Calculated properties

When CrPt9Sn2 [P4/mmm] is calculated with r2SCAN meta-GGA, the 3d-projected local density of states at the Fermi level per eV per chromium atom is 2.81, the 5d-projected local density of states at the Fermi level per eV per platinum atom is 0.82, the 5s-projected local density of states at the Fermi level per eV per tin atom is 0.069 and the 5p-projected local density of states at the Fermi level per eV per tin atom is 0.14.

When TbRu3B2 [P6/mmm] is calculated with r2SCAN meta-GGA, the 5d-projected local density of states at the Fermi level per eV per terbium atom is 0.15, the 4d-projected local density of states at the Fermi level per eV per ruthenium atom is 1.01 and the 2p-projected local density of states at the Fermi level per eV per boron atom is 0.13.

We ran r2SCAN meta-GGA on Mg3Co2Ga [Fd-3m] and found that its 3d-projected local density of states at the Fermi level per eV per cobalt atom is 0.79, its 4s-projected local density of states at the Fermi level per eV per gallium atom is 0.045 and its 4p-projected local density of states at the Fermi level per eV per gallium atom is 0.24.

We ran r2SCAN meta-GGA on Sc3Cu7Zn2 [R-3m] and found that its 3d-projected local density of states at the Fermi level per eV per scandium atom is 1.19, its 3d-projected local density of states at the Fermi level per eV per copper atom is 0.14 and its 3d-projected local density of states at the Fermi level per eV per zinc atom is 0.014.

When La2RhIr3Sb4 [P-4m2] is calculated with r2SCAN meta-GGA, the 5d-projected local density of states at the Fermi level per eV per lanthanum atom is 0.75, the 4f-projected local density of states at the Fermi level per eV per lanthanum atom is 0.12, the 4d-projected local density of states at the Fermi level per eV per rhodium atom is 0.60, the 5d-projected local density of states at the Fermi level per eV per iridium atom is 0.47, the 5s-projected local density of states at the Fermi level per eV per antimony atom is 0.051 and the 5p-projected local density of states at the Fermi level per eV per antimony atom is 0.30.

We ran r2SCAN meta-GGA on BaAgAl [P21/c] and found that its 5d-projected local density of states at the Fermi level per eV per barium atom is 0.39, its 4d-projected local density of states at the Fermi level per eV per silver atom is 0.035 and its 3p-projected local density of states at the Fermi level per eV per aluminum atom is 0.51.

We ran r2SCAN meta-GGA on RuZn2Si [P63/mmc] and found that its 4d-projected local density of states at the Fermi level per eV per ruthenium atom is 0.63, its 3d-projected local density of states at the Fermi level per eV per zinc atom is 0.011 and its 3p-projected local density of states at the Fermi level per eV per silicon atom is 0.37.

We ran r2SCAN meta-GGA on MgMn2Pd5 [I4/mmm] and found that its 3d-projected local density of states at the Fermi level per eV per manganese atom is 0.15 and its 4d-projected local density of states at the Fermi level per eV per palladium atom is 0.13.